| crystal | symmetry | case | functional | remark | result |
|---|---|---|---|---|---|
| Hf<sub>4</sub>Ru<sub>3</sub>Co | No. 47 | +1% biaxial strain in the (001) plane | PBEsol+SOC | - | DOS near E<sub>F</sub> (about ±0.2 eV) 0.549 states/eV per atom; largest on-site spin moment 0.487 Bohr magnetons; maximum absolute m<sub>orb</sub> over all atomic sites 0.036 Bohr magnetons |
| MoCo<sub>3</sub> | No. 139 | on the lattice of MoPt3 | GGA-PBEsol | - | DOS near E<sub>F</sub> (about ±0.2 eV) 1.506 states/eV per atom; average Fermi velocity 2.072 10⁵ m/s; spin polarisation near the Fermi level -41.03 %; largest on-site spin moment 1.378 Bohr magnetons |
| TiN | No. 187 | on the lattice of MoN | r2SCAN+SOC | - | DOS near E<sub>F</sub> (about ±0.2 eV) 0.260 states/eV per atom; largest on-site spin moment 0.709 Bohr magnetons; maximum absolute m<sub>orb</sub> over all atomic sites 0.009 Bohr magnetons |
| Y<sub>6</sub>CoBiSb | No. 174 | +3% biaxial strain in the (10-10) plane, other dimensions held | OFR2 | doubtful: the average over energy may be far from the value at the Fermi level itself, and can even change the other way | DOS near E<sub>F</sub> (about ±0.2 eV) 1.306 states/eV per atom |
| RhCo4Ga5 | P4/mmm | +1% uniaxial strain along [001] | GGA-PBEsol | - | DOS near E<sub>F</sub> (about ±0.2 eV) 0.579 states/eV per atom; spin polarisation near the Fermi level 20.63 %; largest on-site spin moment 0.191 Bohr magnetons; energy relative to the unstrained structure 0.639 meV atom⁻¹; uniaxial stress (tension positive) 1.220 GPa |
| HfZrTiTe6 | Cm | - | rev-vdW-DF2 | - | DOS near E<sub>F</sub> (about ±0.2 eV) 0.370 states/eV per atom |
| VPd<sub>2</sub> | No. 71 | - | MVS | - | DOS near E<sub>F</sub> (about ±0.2 eV) 0.823 states/eV per atom; average Fermi velocity 4.065 10⁵ m/s |
| ZrCuSi | No. 194 | - | LDA (VWN) | - | DOS near E<sub>F</sub> (about ±0.2 eV) 0.487 states/eV per atom |